Within DFT (PBEsol), monoclinic TiTeSe₄ (C2/m) (on the lattice of ZrTeSe4) (remark: doubtful: the gap is so narrow that the bands may be crossed or inverted) is found to have a calculated band gap of 0.13 eV. RbInF2Cl2 (P4/mmm) was studied in PET-MAD-S 1.6 (machine-learned potential), where its V/N equals 24.2 Å^3/atom. monoclinic La₂Hf₂O₇ (lanthanum hafnate) (C2/m) (on the lattice of La2Ti2O7) was studied in RS-DDH, where its calculated direct gap Eg,dir equals 6.154 eV. rhombohedral sodium lanthanum telluride NaLaTe₂ (R3̄m) was studied in r²SCAN+D4, where its calculated direct gap Eg,dir equals 2.507 eV.